* reaction Al(Me-amd)I2* → Al(Me-amd)I* + I* on Al-terminated NiAl(100), Me-amd: N,N'-dimethylacetamidinate: RPBE//rev-vdW-DF2 (remark: close to its periodic image, so may depend on the cell's size; no saddle was found on the path) apparent activation energy along the proposed path, relative to the reactant in the gas phase -1.26 eV
* clean Mo(110) surface, band of the symmetric Mo-O stretch of OH bonded to three Mo (one mode per cell) at the reacting site after the step H2O → OH* + H* (H2O dissociates at a bond to H), 1.1 nm² cell: PBEsol (remark: such values missed their lab check in r2SCAN+rVV10; the product may have lower forms) band position (harmonic approximation) 454 cm⁻¹
* gas-phase reaction ScCl2(OMe) → ScCl2 + OMe: a collision-limit estimate on r2SCAN-D4//PBE0-D3(BJ) (remark: not checked against measurements) log10 of an upper bound on the high-pressure rate constant in s⁻¹ at 200 °C -34.0, log10 of an upper bound on the high-pressure rate constant in s⁻¹ at 300 °C -24.8, log10 of an upper bound on the high-pressure rate constant in s⁻¹ at 400 °C -18.4
* HZO (HfZrO4) (P-1, triclinic), substitutional Cd on the Zr site, an ordered alloy: HSE06 closest cadmium–oxygen distance, charge state +1 2.14 Å, Cd off-site displacement, q = +1 0.28 Å, closest cadmium–oxygen distance, charge state 0 2.15 Å, Cd off-site displacement, q = 0 0.23 Å, closest cadmium–oxygen distance, charge state -2 2.17 Å, Cd off-site displacement, q = -2 0.07 Å
* gaseous GeMe2Cl2, name: dichlorodimethylgermane: binary-encounter-Bethe (BEB) theory on G0W0 levels//ωB97X-D3(BJ) (remark: not checked against measurements) total ionization cross section at an incident electron energy of 100 eV 15.7 Å², total ionization cross section at an incident electron energy of 200 eV 12.0 Å², total ionization cross section at an incident electron energy of 500 eV 6.84 Å², total ionization cross section at an incident electron energy of 1000 eV 4.09 Å²
* Gd- and F-doped o-ZrO2 (Pca2₁), Gd on 12.5% of cation sites and F on 6.25% of anion sites, stress-free, one quasi-random Zr28Gd4O60F4 cell, uniform polarization reversal with oxygen crossing the cation planes, through Pbcm: HSE06 on r2SCAN+rVV10 geometries (remark: not checked against measurements) energy barrier to polarisation reversal, ΔEb 153.2 meV per formula unit
* cadmium telluride (CdTe), defect pair of a Cd vacancy and substitutional F on the Te site, in its lowest form at each charge: HSE06 (remark: not checked against measurements) Ω_rel for q = -1 with EF at the valence-band maximum -27.2 Å^3, V_rel (q = -1, EF = CBM) -40.9 Å^3, min. slope of formation energy vs. (001) biaxial tensile strain across orientational variants of the defect, q = -1, EF = VBM 33 meV/%, upper bound over defect orientations of the formation energy change per unit tensile biaxial strain in the (001) plane, charge -1, Fermi level at VBM 76 meV/%, strain derivative of the defect formation energy for uniaxial stress along [110] (tensile strain positive), charge state -1, EF at the VBM, minimum over defect orientations 15 meV/%, upper limit over orientations of the formation energy vs. tensile strain slope, uniaxial stress along [110], charge -1, Fermi energy at the valence band edge 61 meV/%
* amorphous multicomponent oxide with In, Ga and Zn cations in a mole ratio of 10:1:1, O atom (neighbours Ga at 1.88 Å (which has 4 O), In at 2.10 Å (6 O), In at 2.25 Å (5 O), Zn at 2.44 Å (5 O); 3.33 Å from the defect) at an O vacancy (charge +2; the missing O was bonded to 3 In and 1 Ga; nearest metals Ga at 2.0 Å, In at 2.3 Å, In at 2.4 Å, In at 2.9 Å and In at 3.5 Å): r²SCAN (remark: such values missed their lab check; a learned potential made the glass; includes a lasting rearrangement of the glass) oxygen-17 quadrupolar coupling C_Q 4.27 MHz, electric-field-gradient (EFG) asymmetry η 0.39
* subsurface interstitial O under the Si-terminated MnP-type RhSi(011) surface, axes b < a < c, the most weakly bound atom of an adsorbed layer of 5.1 O atoms/nm² (4 per cell), with the others left on the surface, most stable site up to 2.15 Å deep: rev-vdW-DF2 O z-coordinate relative to the top atoms of the clean slab (positive towards vacuum) -1.74 Å, shortest O–Si distance 1.73 Å, shortest O–Rh distance 2.12 Å, distance d_O–O to the nearest neighbouring O of the overlayer 2.68 Å, AIM atomic charge q_O -1.46 e
* amorphous multicomponent oxide with In, Ga and Zn cations in a mole ratio of 1:2:1, Ga atom (neighbours O at 1.85, 1.92 and 1.92 Å; H at 1.53 Å; nearest metal Ga at 2.94 Å; 1.53 Å from the defect) at interstitial H (charge -1; as H on metal; nearest metals Ga at 1.5 Å, Zn at 2.3 Å, Ga at 3.1 Å, Ga at 3.2 Å and Ga at 3.2 Å): LAK on r2SCAN geometries (remark: such values missed their lab check; a learned potential made the glass; usually not the lowest form at this charge) ⁷¹Ga quadrupolar coupling constant C_Q -34.4 MHz, electric-field-gradient (EFG) asymmetry η 0.65
* the gas-phase dissociation Zr(NMe2)2 → Zr(NMe2) + NMe2: CCSD(T)//ωB97X-D3(BJ) (remark: not checked against measurements; a ground state's spin is unsure) energy required to break the bond at T = 0 K 3.84 eV
* RuSi (Pm-3m), W migration by the vacancy mechanism, on Si's site, paired with a vacancy of Si: r²SCAN Bader charge on W in the most stable configuration 1.06 e, W magnetic moment in the lowest-energy configuration 0 μB, relaxation volume Ω_rel of the lowest-energy state 0.9 Å^3, minimum W-Ru distance in the ground state 2.54 Å, minimum W-Si distance in the ground state 2.91 Å
* B-doped silica glass with B/Si = 4/15 (simulated as Si30B8O72), reaction B-O + H2 → B-H + H-O of one molecule with one B-O bond, at one 1.38 Å bond picked for a low product, with the attacked B bonded to 3 O, and the leaving O to 2 B at an angle of 130° to the bond, at the transition state: r2SCAN+rVV10 (remark: the glass is a bond-switching model) net Bader charge of the boron atom under attack 2.36 e, q_Bader(leaving O) -1.52 e, Bader effective charge of the attacking H atom from the molecule -0.52 e, q_Bader(transferred H) 0.50 e
* the gas-phase dissociation Zr(NMe2)3(OSiH3) → Zr(NMe2)2(OSiH3) + NMe2: ωB97M-V//ωB97X-D3(BJ) (remark: not checked against measurements) energy required to break the bond at T = 0 K 3.80 eV
* monoclinic ZrO2 (P21/c), Cl on O's site next to Mg on Zr's site, charge 0, spin 1/2, on the O site with 3 Zr at a mean 2.09 Å, about C1 symmetry, nucleus: Zr with 6 O at 2.05 to 2.25 Å and 1 Cl at 2.67 Å, 5.1 Å from the atom with the most spin: r2SCAN on HSE06 geometries (remark: this charge is never the stable one; the isotropic part lacks core polarization; in a test radical the isotropic part was over 25% off the all-electron value) Zr-91 spin-dipolar hyperfine constant A_dip (A∥ = A_iso + 2A_dip) -1.91 MHz
* second transition state in the aqueous cleavage of the Si-C bond of Si(OH)F2-CH2SiH3 (a cluster model of SiC or SiCO) by OH⁻ with N(CH3)4⁺, 3 further explicit waters, etchant at 1 mol/L, its parts already together, associative path; at this point: Si-C breaks and H transfer: ωB97M-V/SMD//B3LYP-D4 Si–C(leaving group) Wiberg bond index 0.17, IAO partial charge of the central Si 2.00 e, q_IAO(leaving C) -1.20 e